Computed values

Calculations on Cl$_2$FY [C2/c, monoclinic] with r2SCAN yield a density of 3.612 g/cm^3, an average nearest-neighbour interatomic distance of 2.479 Å, a cell length a of 8.880 Å, a lattice constant b of 5.786 Å, a c-axis length of 6.799 Å and an angle between the a and c axes of the conventional cell of 109.7 degrees.
With LDA, we obtain for molybdenum niobium silicide (Mo$_2$NbSi$_2$) [P4/mbm, tetragonal] a DOS within ~0.2 eV of E$_F$ of 0.700 states/eV per atom.
Calculations on ordered CoSn$_{0.25}$Si$_{1.75}$ [P$\bar{4}$3m, cubic] with LDA yield a calculated electronic band gap of 0.0 eV.
Calculations on CN$_4$Sn$_2$ [Aea2, orthorhombic] (under uniaxial strain of +1.2% in the [001] direction) with BLYP yield an atomic volume of 20 A^3/atom.
Calculations on AlBN2 [Pm] (at 2.5 GPa) with HSE03 yield a calculated minimum direct band gap of 4.321 eV.
With PBEsol, we obtain for scandium indium nitride (Sc$_4$In$_3$N$_7$) [R3m, rhombohedral] a m$_h$* (harmonic average over directions) of 0.409 mₑ.
Calculations on magnesium mercury zinc telluride (MgHg$_2$Zn$_3$Te$_6$) [P3m1, trigonal] (under uniaxial strain of -3.6% in the [0001] direction) with vdW-DF3-opt1 yield a calculated minimum direct band gap of 0.314 eV.
Calculations on ScAlN2 [P4/mmm] (at 1.5 GPa) with r2SCAN yield an atomic volume of 10 A^3/atom.
Calculations on Zr3RhGa3Ge2 [P-62m] with HSE06 yield a DOS within ~0.2 eV of E$_F$ of 0.601 states/eV per atom.
With PBEsol, we obtain for TiCuAl$_2$ intermetallic [R3m, rhombohedral] an electron-phonon resistivity at 300 K of 20 uOhm cm.
Calculations on Ir$_3$Zn intermetallic [P4/mmm, tetragonal] with PBEsol yield a DOS within ~0.2 eV of E$_F$ of 0.670 states/eV per atom, an average Fermi velocity of 5.226 10⁵ m/s, a G$_{VRH}$ of 140.3 GPa, a polycrystalline Young's modulus (Hill) of 361.3 GPa, an elastic stiffness coefficient c$_{11}$ of 565.8 GPa and an elastic stiffness coefficient c$_{12}$ of 129.9 GPa.
Calculations on tungsten vanadium molybdenum carbide (W$_2$VMoC$_4$) [R3m, rhombohedral] with PBEsol yield a formation energy per atom of 0.0 eV atom⁻¹.